Computed values

We ran r2SCAN on interstitial O at the 104° (2 -3 5)/(-1 0 -1) asymmetric grain boundary in MnP-type NiSi (MLIP stability rank 49/156 (rank 1 most stable), solute coverage 0.79 atoms/nm²) (remark: may depend on the cell's size) and found that its closest O-Si approach is 1.71 angstrom, its Bader partial charge on the O solute is -1.65 e and its oxygen solute atomic volume from Voronoi tessellation is 11.4 Å³.
We ran r2SCAN on the point defect Oᵢ in ruthenium monosilicide (RuSi) (Pm-3m) (another low-energy site, O with 2 Si and 2 Ru neighbors, 1.60 Å from the nearest ideal Si lattice position) and found that its d_min(O-Si) is 1.76 angstrom and its d_min(O-Ru) is 2.02 angstrom.
We ran r2SCAN on interstitial O diffusion in cobalt monosilicide (CoSi) (P2₁3) (rate-limiting transition state for 3D diffusion, O with 2 Si and 1 Co neighbors) and found that its d_min(O-Si) is 1.65 angstrom, its d_min(O-Co) is 1.82 angstrom, its distance from O to the nearest ideal Si lattice site is 1.24 angstrom and its O jump distance is 1.03 angstrom.
We ran r2SCAN on interstitial O diffusion in titanium disilicide (TiSi₂) (Fddd) (rate-limiting transition state for 3D diffusion, O with 3 Si and 1 Ti neighbors) and found that its d_min(O-Si) is 1.82 angstrom, its d_min(O-Ti) is 1.94 angstrom, its distance from O to the nearest ideal Si lattice site is 1.63 angstrom and its O jump distance is 1.64 angstrom.
When the point defect Oᵢ in iridium monosilicide (IrSi) (Pnma) (lowest-energy site, O coordinated by 1 Si and 3 Ir) is calculated with r2SCAN, the d_min(O-Si) is 1.67 angstrom, the d_min(O-Ir) is 2.14 angstrom and the distance from O to the nearest ideal Si lattice site is 1.22 angstrom.